Calculated properties

TmRu$_{2}$Si$_{2}$ in I4/mmm, tetragonal by r²SCAN → formation energy -1.0 eV/atom
Ca$_{3}$Ir$_{4}$Ge$_{4}$(100) surface in I$\bar{4}$3m, cubic by PBEsol → surface energy γ 1.4 J/m^2
CuScS$_{2}$ in Pnma, orthorhombic by DD-r2SCANH with spin-orbit coupling → lowest direct band-to-band transition energy minus band gap in DD-r2SCANH 0.21 eV
CuAl$_{8}$(110) surface in I4/mmm, tetragonal by r²SCAN → electron work function 4.5 eV